Computed values

Within GGA-PBE, AuCu3Sn4(10-10) (P-3m1, #164) (d_slab = 3.7 Å) is found to have a surface formation energy of 0.55 J/m^2. Within GGA-PBE, Ca4ZnO5(110) (I4/m, #87) (d_slab = 21.1 Å) is found to have a surface formation energy of 1.06 J/m^2. Within GGA-PBE, bcc indium metal(001) (d_slab = 11.4 Å) is found to have a surface formation energy of 0.39 J/m^2. Experiment gives In (I4/mmm) a mean surface energy of 0.674 J/m² (high temperature, near melting point). Within PBEsol+D3, ordered Mg0.5Zn0.5O(11-20) (R3m, #160) (d_slab = 8.2 Å) (remark: doubtful: it includes the strain energy of another functional's geometry) is found to have a surface formation energy of 1.59 J/m^2. Within WC, In2GaPAs2(010) (Cm, #8) (d_slab = 8.3 Å) (remark: doubtful: it includes the strain energy of another functional's geometry) is found to have a surface formation energy of 0.64 J/m^2. Zr2IrAuSn2(11-20) (R3m, #160) (d_slab = 4.5 Å) was studied in GGA-PBE (remark: doubtful: it includes the strain energy of another functional's geometry), where its surface formation energy equals 1.44 J/m^2. The (100) surface of CsLiTeO4 (I-4) (9.1 Å film) was studied in GGA-PBE, where its surface formation energy equals 0.24 J/m^2. Within PW91, bcc strontium(110) (d_slab = 6.6 Å) (remark: doubtful: it includes the strain energy of another functional's geometry) is found to have a surface formation energy of 0.35 J/m^2. Within r²SCAN, InGaSe3(11-20) (R3c, #161) (d_slab = 3.4 Å) (remark: doubtful: it includes the strain energy of another functional's geometry) is found to have a surface formation energy of 0.42 J/m^2. HInO2(100) (Pmn2_1, #31) (d_slab = 8.2 Å) was studied in MACE-MPA-0 (machine-learned potential), where its surface formation energy equals 1.21 J/m^2. Within GGA-PBEsol, NaAlGe(100) (P4/nmm, #129) (d_slab = 6.2 Å) is found to have a surface formation energy of 0.69 J/m^2. LiZn3(0001) (P6_3/mmc, #194) (d_slab = 4.4 Å) was studied in GGA-PBE, where its surface formation energy equals 0.71 J/m^2. Mg5ZnO6(010) (Cmmm, #65) (d_slab = 6.3 Å) was studied in SevenNet-0 (machine-learned potential), where its surface formation energy equals 0.87 J/m^2. GaAl2Sb3(11-20) (P3m1, #156) (d_slab = 10.9 Å) was studied in r²SCAN+rVV10 (remark: doubtful: it includes the strain energy of another functional's geometry), where its surface formation energy equals 0.74 J/m^2. In3PAs2(11-20) (P3m1, #156) (d_slab = 4.3 Å) was studied in DFT-LDA (remark: doubtful: it includes the strain energy of another functional's geometry), where its surface formation energy equals 0.56 J/m^2. ordered Mg0.25Cd0.75S(010) (P2_1/m, #11) (d_slab = 3.8 Å) was studied in GGA-PBEsol, where its surface formation energy equals 0.56 J/m^2. The (100) surface of BaFe2S4 (I4/m) (10.9 Å film) was studied in DFT-LDA (remark: doubtful), where its surface formation energy equals 0.45 J/m^2. ordered Ge0.5Si0.5O2(010) (Pc, #7) (d_slab = 10.2 Å) was studied in PBE+D3, where its surface formation energy equals 1.54 J/m^2. HfZrCu(100) (I4mm, #107) (d_slab = 6.3 Å) was studied in PET-MAD-S 1.6 (machine-learned potential), where its surface formation energy equals 2.12 J/m^2. niobium monophosphide(110) (I4_1md, #109) (d_slab = 7.0 Å) was studied in r²SCAN, where its surface formation energy equals 2.28 J/m^2. InAl2Sb3(11-20) (P3m1, #156) (d_slab = 9.0 Å) was studied in GGA-PBE, where its surface formation energy equals 0.43 J/m^2. Ba3Zn2As4(010) (C2/m, #12) (d_slab = 9.0 Å) was studied in PBE+D3(BJ) (remark: doubtful: it includes the strain energy of another functional's geometry), where its surface formation energy equals 0.83 J/m^2. Within GGA-PBEsol, orthorhombic strontium hafnium oxide(001) (Pnma, #62) (d_slab = 11.5 Å) is found to have a surface formation energy of 1.35 J/m^2. Ba2LaTaO6(010) (C2/m, #12) (d_slab = 9.1 Å) was studied in SevenNet-l3i5 (machine-learned potential), where its surface formation energy equals 1.04 J/m^2. InGa5As6(010) (Cm, #8) (d_slab = 6.2 Å) was studied in GGA-PBE, where its surface formation energy equals 0.57 J/m^2. The (100) surface of Li2Sn5 (P4/mbm) (10.2 Å film) was studied in RPBE (remark: doubtful: it includes the strain energy of another functional's geometry), where its surface formation energy equals 0.38 J/m^2. LaIrGe3(100) (I4mm, #107) (d_slab = 4.5 Å) was studied in PET-OMat-S (machine-learned potential), where its surface formation energy equals 0.93 J/m^2. Within SevenNet-0 (machine-learned potential), RhIrO4(010) (Cmmm, #65) (d_slab = 9.7 Å) is found to have a surface formation energy of 0.89 J/m^2. ordered W0.5Mo0.5(001) (Imma, #74) (d_slab = 8.9 Å) was studied in GGA-PBEsol, where its surface formation energy equals 3.37 J/m^2. MoRuN2(100) (Pnnm, #58) (d_slab = 7.4 Å) was studied in GGA-PBE, where its surface formation energy equals 0.98 J/m^2. Within DFT-LDA, Ti2CoCu(010) (P2_1/m, #11) (d_slab = 9.0 Å) is found to have a surface formation energy of 2.43 J/m^2. Pb3HgSeTe3(010) (Amm2, #38) (d_slab = 12.1 Å) was studied in GGA-PBEsol, where its surface formation energy equals 0.30 J/m^2.